Y2TiRh2 (space group C2/c, #15) was studied in r²SCAN, where its average Bader volume per Y atom equals 16.8 Å^3, its average Bader volume per Ti atom equals 15.3 Å^3 and its average Bader volume per Rh atom equals 27.8 Å^3.